Calculated properties

Ca2Y3Te6 in C2/m | r2SCAN+rVV10 | magnetic moment per atom 0.00 μB per atom
CuPdCa(013) in Imma | DFT (r2SCAN) | surface energy σ 1.05 J m⁻²
OsMo₂B₂(221) in Pnnm | RPBE | E_ad of O using RPBE -0.81 eV | E_ad of C using RPBE 0.63 eV | carbon adsorption energy minus oxygen adsorption energy calculated with the RPBE functional 1.437 eV
Ga₃Y in P6₃/mmc | r2SCAN+rVV10 | crystallographic density D_x 6.53 g/cm³ | energy above the lowest-energy combination of other phases 4 meV atom⁻¹ | cohesion energy 3.96 eV/atom | total density of states (TDOS) at E_F 0.25 per eV per atom
In₄CuLa in Cmcm | DFT (r2SCAN) | magnetic moment per atom 0.00 μB per atom
WP4 in C2/c | DFT (r2SCAN) | magnetic moment per atom 0.00 μB per atom
AlZn₂AgTe₄ in I4̄2m | r2SCAN+rVV10 | elongation of the equilibrium crystal habit 1 | flatness of the Wulff construction 1.023 | relative area of the most exposed facet family in the Wulff construction 52 % | mean specific surface energy of the Wulff polyhedron 0.45 J m⁻² | ΔE_f (5 nm particle) -0.353 eV/atom | sphericity of the Wulff shape 0.93
GaSr₃Na₃As₄ in P6₃mc | DFT (r2SCAN) | modulus of elasticity in shear 23 GPa | elastic modulus (E) 58 GPa
Sn₃Sr in R3̄m | r2SCAN+rVV10 | elongation of the equilibrium crystal habit 1 | flatness of the Wulff construction 1.15 | relative area of the most exposed facet family in the Wulff construction 18 % | mean specific surface energy of the Wulff polyhedron 0.572 J m⁻² | ΔE_f (5 nm particle) -0.309 eV/atom | sphericity of the Wulff shape 0.96
α-zirconium nitride bromide | evGW0 from r2SCAN | minimum vertical QP gap in eigenvalue-only self-consistent GW with fixed W (evGW0) 3.33 eV
Sr₂As₂S₅ in Pca2₁ | r2SCAN+rVV10 | K_0 35 GPa
C₅H₈O₅N₂ in P1̄ | r2SCAN+rVV10 | crystallographic density D_x 1.75 g/cm³ | energy above the lowest-energy combination of other phases 107 meV atom⁻¹ | cohesion energy 4.74 eV/atom
ZnCd₇Te₈ in F4̄3m, substitutional Ag impurity at the Zn site | the study of a defect (r2SCAN+rVV10, against HSE06's band edges) | ΔE_f of the defect at midgap under optimal growth conditions for its formation 0.08 eV | defect formation energy at mid-gap on the lowest-energy site under the most favorable growth conditions 0.08 eV
UIrSn in P-62m | DFT (r2SCAN) | crystallographic density D_x 14.16 g/cm³ | energy above the lowest-energy combination of other phases -110 meV atom⁻¹ | cohesion energy 5.95 eV/atom | total density of states (TDOS) at E_F 0.88 per eV per atom
CuLiO in I4/mmm | an optimally tuned hybrid (PBE-based) | tuned fraction of short-range exact exchange 25.3 % | Wannier function spread (tuning orbital) 1.04 Å²
Ta7S12 in C2/m, (001) surface | r2SCAN+rVV10 | E_vac − E_F 6.02 eV